Crystal  Theory  Result
P63mc AlN(11-20) on Fd-3m C(110)  r²SCAN+rVV10  work of separation 2.40 J/m²; shortest distance across 1.45 Å
Cu2SnTe3(010) with an YPt2(110) overlayer  r²SCAN+rVV10  work of separation 1.63 J/m²; shortest distance across 2.54 Å; contact potential -0.451 eV